Simulation summary

When substitutional Mo at the Σ5(310)[001] symmetric tilt grain boundary in fcc Cu (areal density of 1 Mo per 0.20 nm² of interface, extension normal to the interface at 0 K, in-plane cell vectors frozen, 40-site bicrystal, minimum width 3.6 Å, interfaces 12 Å apart, strain relative to the Mo-free bicrystal length, tensile stress positive) is calculated with RPBE (remark: not fully relaxed), the normal stress at 21.75% strain is 11.5 GPa, the normal stress at 22.5% strain is 11.6 GPa and the normal stress at 24% strain is 11.5 GPa.
We ran DFT (r2SCAN) on substitutional Cd at the Σ5(210)[001] symmetric tilt grain boundary in fcc Al (areal density of 1 Cd per 0.18 nm² of interface, extension normal to the interface at 0 K, in-plane cell vectors frozen, 32-site bicrystal, minimum width 4.0 Å, interfaces 15 Å apart, strain relative to the Cd-free bicrystal length, tensile stress positive) and found that its normal stress at 18% strain is 5.7 GPa.
When the Σ3 (111)[1-10] symmetric tilt grain boundary in L12 Al3Sc (loaded normal to the GB at 0 K, lateral dimensions fixed, 40-site bicrystal, minimum width 5.8 Å, GB spacing 12 Å, 450 eV cutoff, strain relative to the clean bicrystal length, tension positive) is calculated with DFT (PBEsol), the normal stress at 0% strain is 0.0 GPa, the normal stress at 3% strain is 5.0 GPa, the normal stress at 6% strain is 8.7 GPa, the normal stress at 9% strain is 11.4 GPa, the normal stress at 12% strain is 13.1 GPa and the normal stress at 15% strain is 14.0 GPa.
When a perfect crystal of hcp Ru (T = 0 K, pulled ⊥ (11-21), fixed transverse lattice, no shear, minimal cell (no slip possible), σ > 0 in tension) is calculated with DFT (PBEsol), the normal stress at 30% strain is 44.9 GPa.